DFT results

At the r2SCAN+U level, CoV3(PO4)6 in P1 shows a Bader volume averaged over Co sites of 7.3 Å³, a Bader volume averaged over V sites of 6.1 Å³, a Bader volume averaged over P sites of 2.8 Å³ and a Bader volume averaged over O sites of 15.4 Å³. At the r²SCAN level, BaSr2 in I4/mmm, tetragonal shows a Bader volume averaged over Ba sites of 53.5 Å³ and a Bader volume averaged over Sr sites of 63.4 Å³. According to r²SCAN, MgRhIrIn in F-43m, cubic has a Bader volume averaged over Mg sites of 5.0 Å³, a Bader volume averaged over Rh sites of 19.6 Å³, a Bader volume averaged over Ir sites of 23.4 Å³ and a Bader volume averaged over In sites of 14.5 Å³. According to r2SCAN+rVV10, Cs2SnSe2S in C2/m, monoclinic has a Bader volume averaged over Cs sites of 40.5 Å³, a Bader volume averaged over Sn sites of 20.5 Å³, a Bader volume averaged over Se sites of 45.5 Å³ and a Bader volume averaged over S sites of 36.6 Å³. At the r²SCAN level, CoSnS in Pmn21, orthorhombic shows a Bader volume averaged over Co sites of 11.6 Å³, a Bader volume averaged over Sn sites of 20.1 Å³ and a Bader volume averaged over S sites of 18.3 Å³. According to r²SCAN, Ca2Ag4Zn3In in P-4m2, tetragonal has a Bader volume averaged over Ca sites of 15.2 Å³, a Bader volume averaged over Ag sites of 24.7 Å³, a Bader volume averaged over Zn sites of 19.1 Å³ and a Bader volume averaged over In sites of 23.5 Å³. At the r2SCAN+rVV10 level, MnPdTe3 in Pm, monoclinic shows a Bader volume averaged over Mn sites of 13.6 Å³, a Bader volume averaged over Pd sites of 19.4 Å³ and a Bader volume averaged over Te sites of 31.5 Å³. At the r²SCAN level, SrCuS2 in P4/nmm, tetragonal shows a Bader volume averaged over Sr sites of 19.2 Å³, a Bader volume averaged over Cu sites of 11.8 Å³ and a Bader volume averaged over S sites of 26.8 Å³.